DFT results

Compound  Space group  Method  Result
BaInZn  C2/m, No. 12  r2SCAN  elastic constant (C46) 7.0 GPa
Be5Rh3  Cmmm, No. 65  r2SCAN  mean Bader charge (Rh) -2.51 e; mean Bader charge (Be) 1.51 e
La3Mg3Pd2Pt  P-62m, No. 189  r2SCAN  absorption of a small sphere in water (400 to 700 nm) 25 μm²/μm³; absorption of a small sphere in water (700 to 1350 nm) 5.4 μm²/μm³
alpha-O5SV  -  r²SCAN+U+rVV10 shifted to the HSE06 gap  onset of direct absorption at 1 per μm 3.73 eV; theoretical onset above band gap 0.35 eV; onset of direct absorption at 10 per μm 5.82 eV; direct absorption at 589 nm 0.00 per μm; efficiency of an ideal solar cell 0.5 μm thick by direct absorption 0.4 %